compound, symmetry, case, functional, remark, result
amorphous In-Ga mixed oxide with a molar In-to-Ga ratio of 3:1, -, "Ga atom (bonded to 5 O at 1.86 to 2.01 Å), melt-quench model no. 5, without defects", r2SCAN, such values missed their lab check; a learned potential made the glass, C_Q(⁷¹Ga) 7.9 MHz; quadrupolar asymmetry parameter ηQ 0.69
a C dangling bond (backed by three Si) near the interface of SiO2 on the polar faces of 4H-SiC, -, "0.8 Å into the 4H-SiC from interface 2, the C face, (000-1), of 4H-SiC against SiO2, total charge 0, reaction: C-H + HF → C-F + H2", RPBE, one path at one site in one model; an end point may not be fully relaxed; not checked against measurements, initial-state energy relative to the isolated neutral passivated site and gas-phase HF 0.25 eV; relative energy of the transition structure (zero: neutral passivated defect alone + gaseous HF) 5.39 eV; FS energy vs. lone neutral passivated center and HF(g) 2.40 eV; E(separated products) − E(separated reactants) 2.04 eV
Rh (rhodium), Fm-3m, "random distribution of Ag on the Rh sublattice, 12.0 defects per 100 lattice sites", PBEsol, -, "g(EF), electronic density of states per atom at the Fermi level 1.3 states/(eV atom)"
amorphous In-Ga oxide (In:Ga = 1:2), -, "O atom (bonded to 1 In and 2 Ga; 3.44 Å from the defect) at interstitial H (charge -1; as a hydroxyl; nearest metals Ga at 2.4 Å, Ga at 2.5 Å, Ga at 2.5 Å, In at 2.9 Å and Ga at 3.2 Å)", r2SCAN, "such values missed their lab check; a learned potential made the glass; metals trap two of the electrons, and in HSE06 such forms are almost never as stable as charge +1", ¹⁷O QCC (C_Q) 6.13 MHz; quadrupolar asymmetry parameter ηQ 0.54
4H-SiC, P63mc, "P on C's site next to a vacancy of C, on the quasi-cubic site of C and the quasi-cubic site of C, net spin 0 μB at charge +3 and 1 μB at charge +2", HSE06, the pair isn't bound at some charges; such energies were too low in their lab check, vertical emission energy for radiative electron capture at charge state +3 1.67 eV; vertical photoionization energy for electron emission from charge state +2 2.82 eV; vertical emission energy for recombination of a valence band hole with the defect in charge state +2 0.32 eV; E_abs for hole photoemission to the valence band from q = +3 (vertical) 1.47 eV
amorphous In-Ga-Zn-O (In:Ga:Zn = 2:1:3), -, "In atom (neighbours O at 2.07, 2.11, 2.12, 2.22 and 2.52 Å; nearest metal Zn at 3.02 Å; 3.57 Å from the defect) at an O vacancy (charge +2; the missing O was bonded to 3 In and 1 Zn; nearest metals In at 2.1 Å, In at 2.4 Å, In at 2.7 Å, Zn at 2.8 Å and Zn at 3.4 Å)", HSE06 on r2SCAN geometries, "such values missed their lab check, which had only other elements; a learned potential made the glass; includes a lasting rearrangement of the glass", ¹¹⁵In quadrupolar coupling constant C_Q -242 MHz; quadrupolar asymmetry parameter ηQ 0.62
Mo(acac)3 adsorbed on Mo(110) precovered with 8.0 CO per nm², -, "1.75 nm² cell, acac: acetylacetonate", rev-vdW-DF2, -, longest C-O bond length in the adsorbate 1.40 Å
amorphous In-Ga-Zn oxide (In:Ga:Zn = 4:2:3), -, "In atom (bonded to 6 O; 3.56 Å from the defect) at an O vacancy holding one H (charge -1; as H on metal; the missing O was bonded to 1 In, 1 Ga and 2 Zn; nearest metals Zn at 1.6 Å, Ga at 1.7 Å, Zn at 2.0 Å, In at 2.6 Å and Zn at 3.2 Å)", r2SCAN, "not checked against measurements; a learned potential made the glass; it may ionize in a larger cell; metals trap two of the electrons, and in HSE06 such forms are almost never as stable as charge +1; without the cell's charged background, about 0.2 eV higher per unit of positive charge; with the core hole its sign may differ", In 1s XPS binding energy shift (initial-state approximation) referenced to the mean of all In sites in the defect-free film 0.64 eV; change in the atom's initial-state In 1s binding energy on introducing the defect -0.05 eV
"anatase TiO2:Sc,P (1 Sc and 1 P at Ti sites, 16-formula-unit cell)", -, "relaxed to zero stress, lowest-energy configuration sampled, SG P1", r2SCAN+rVV10, not checked against measurements, "min(a, b, c) 3.708 Å; intermediate unit-cell length 3.832 Å; maximum cell edge length, max(a, b, c) 9.686 Å; Vf.u. 34.41 Å^3; largest deviation of an atom from its ideal position 0.60 Å"
α-cristobalite SiO2(101) surface with 4.9 single silanol groups per nm², -, "band of the antisymmetric C-H stretch of CH3 bonded to N (the lower in wavenumber of 2 such; 5 modes per cell) at the reacting site after the step O-SiMe3* + ZrCp(NMe2)3 → O-Zr(C5H5)(NMe2)2* + SiMe3(NMe2) (earlier: SiMe3(NMe2) binds at O-H and loses NMe2 as HNMe2), 1.6 nm² supercell", r2SCAN+rVV10, the product may have lower forms, avg. bond length (stretching bonds) 1.100 Å; longitudinal Cartesian force constant between the bonded atoms 27.8 eV/Å²
amorphous Ga-Zn mixed oxide with a molar Ga-to-Zn ratio of 5:1, -, "Ga atom (bonded to 5 O; 2.05 Å from the defect) at an O vacancy (charge 0; the missing O was bonded to 3 Ga and 1 Zn; nearest metals Ga at 1.6 Å, Ga at 1.8 Å, Ga at 2.1 Å, Zn at 2.7 Å and Ga at 3.5 Å)", LAK on r2SCAN geometries, such values missed their lab check; a learned potential made the glass, C_Q(⁷¹Ga) -13.7 MHz
amorphous InGaZnO4 surface with OH at an areal density of 6.9 nm⁻², -, "Ta atom (in C6H19N3OTa; bonded to O and 3 N, and to 2 O of the surface) of the adsorbed product of the step O-Ta(NMe2)4* + H2O → O-Ta(NMe2)3(OH)* + HNMe2 (earlier: Ta(NMe2)5 binds at O-H and loses NMe2 as HNMe2), areal coverage of 0.86 per square nanometer", HSE06 ΔSCF on r2SCAN+rVV10 geometries, "its lab check passed, but had no case like this; one small patch, and a learned potential made the glass; the surface is metastable, as it has a lower form; its calibration, in a metal, may not carry over; the product may have lower forms; less sure for a transition metal in a compound", binding energy Eb of the tantalum 4f7/2 level with respect to the vacuum level of the surface without adsorbates (calibrated to one measured line) 30.19 eV
the aqueous reaction SiF3(CH2SiH3) + H2O2 → SiF3(OCH2SiH3) + H2O, -, "undissociated molecules at 1 mol/L in pure water, no explicit solvent", LC-ωPBE-D3(BJ)/SMD//B3LYP-D4, checked against only a few measurements, ΔG at 25 °C -287.0 kJ/mol
GaAs (gallium arsenide), F-43m, "substitutional Se on the As site at the As core of a Lomer dislocation, Burgers vector 1/2⟨110⟩, line along ⟨110⟩, glide plane (001), core structure: 5/7 ring, one defect per 16.0 Å of line", HSE06 on r2SCAN geometries, "the same calculation in r2SCAN missed its lab check in Si; may be much too strong, as the cell's other dislocations add to the shear; includes the potential of a charged line, which depends on the cell; the crystal between the cell's cores is strongly sheared", "dislocation binding energy of the defect with charge +1, positive if attractive 0.04 eV"
a regular O atom near the interface of SiO2 on Si(110), -, "0.7 Å into the amorphous SiO2 from interface 1, total charge +1, reaction: H in a bond of the channel → H on the interface's O", HISS + transition-state theory with a kT/h prefactor, one path at one site in one model; not checked against measurements, "log10(k_reverse [s⁻¹]) at 125 °C, incl. ZPE -5.5; log10(k_reverse [s⁻¹]) at 400 °C, incl. ZPE 2.3"
beta-gallium oxide, -, "defect pair of H in an interstitial position and C incorporated on the O sublattice, O site with 3 Ga ligands, mean bond length 1.91 Å, net spin moment 1 μB when the charge is +2 and 0 μB when it is +1, metastable geometry at charge +1", HSE06, it has rearranged away from the named sites; one charge is never the lowest (negative U); the host also self-traps holes; such energies were too low in their lab check, vertical emission energy for recombination of a valence band hole with the defect in charge state +1 0.46 eV; E_abs for hole photoemission to the valence band from q = +2 (vertical) 3.89 eV
the gas-phase dissociation SiCl3(iPr-amd)⁺ → SiCl2(iPr-amd)⁺ + Cl, -, "iPr-amd: N,N'-diisopropylacetamidinato", ωB97M-V//ωB97X-D3(BJ), not checked against measurements, D(0 K) 0.83 eV
BaSnO3 (barium stannate), Pm-3m, "cubic perovskite phase, loaded in tension along [111] under uniaxial-stress conditions", r2SCAN, -, true stress at 1% tensile strain 2.51 GPa; true stress at 2.5% tensile strain 6.08 GPa; true stress at 5% tensile strain 11.6 GPa; true stress at 7.5% tensile strain 16.5 GPa; true stress at 10% tensile strain 20.9 GPa
a bilayer of GaSe-type GaInS2 (S-Ga-In-S from the bottom) on GaSe sliding from AbbA BccB to AbbA CaaC stacking, -, "sites lettered from the bottom, anions in capitals, strained to a common lattice", HSE06-D3(BJ) on r2SCAN+rVV10 geometries, not checked against measurements, change in the potential step ΔV = V(vacuum above) − V(vacuum below) 10.0 mV; 2D switchable OOP polarization (half the absolute change in dipole moment per area) 0.044 pC/m
amorphous HfO2 and amorphous SiO2 between TiN(001) electrodes with 1.7 more O per nm², -, Si atom (bonded to 3 O at 1.61 to 1.66 Å and 1 Si at 2.41 Å; 1.4 Å from the defect's centre; 5.3 Å into the amorphous SiO2 from the electrode's outer plane) at an O vacancy (4.1 Å into the amorphous SiO2 from the electrode's outer plane) in a stack, r2SCAN ΔSCF, "atoms' shifts narrowly missed their lab check; one small model of the interface; the stack has a lower, rebuilt form; the shift's zero is unsure by a few tenths of an eV; the frozen core made Si's shifts 12% too large in test molecules", ΔEB(Si 2p) relative to the mean EB 3 to 5.5 Å from the metal in amorphous SiO2 without the defect -0.15 eV
W2C (ditungsten carbide), P-31m, "N in an interstitial position, alternative low-energy N site with 6 W + 1 C neighbours, host C atoms pushed off their lattice sites, 2.02 Å from the closest ideal W site", r2SCAN+rVV10 on rescaled r2SCAN geometries, "not checked against measurements; the lowest interstitial has a host atom off its site, which may take a high barrier to reach", "energy above the r2SCAN most stable configuration, 6-fold W-coordinated N with host C shifted from its lattice positions, ZPE not included 0.04 eV"
adsorbate-free β-Si3N4(0001), -, "surface N atom (bonded to 2 Si, and to Si of the adsorbate; 0.2 Å below the adsorbate-free surface's top heavy atom; N-Si 1.76 Å, N-adsorbate Si 1.70 Å) beside reacted Si2H6 (split into SiH2 (on N and Si), H (on Si) and SiH3 (on N and Si)), areal coverage of 0.67 per square nanometer", r2SCAN on r2SCAN+rVV10 geometries, "the surface is metastable, as it has a lower form; other products may be lower", "Bader effective charge of nitrogen in the ground state -2.30 e; Bader charge on core-ionised N, counting the hole's positive charge -1.73 e"
zinc-blende gallium phosphide, -, "defect pair of H in an interstitial position and Te incorporated on the P sublattice, charge +1, spin 1/2, about Cs symmetry, nucleus: P with 4 Ga at 2.36 to 2.37 Å, 2.36 Å from the atom with the most spin, mean of 2 alike", HSE06, this charge is never the stable one; the isotropic part lacks core polarization, ³¹P isotropic hyperfine interaction a_iso 65.5 MHz; ³¹P anisotropic hyperfine coupling constant b (A∥ = a + 2b) 11.0 MHz
gaseous SiCpH2, -, name: (cyclopentadienyl)dihydridosilicon, B2GP-PLYP-D3(BJ)//ωB97X-D3(BJ), not checked against measurements, electron affinity E(optimized neutral) − E(optimized anion) 1.53 eV; anion vertical electron detachment energy (VEDE) 2.25 eV